First-principles data

Calculations on CsCl-type VTc with r²SCAN yield a theoretical band-gap energy of 0.00 eV.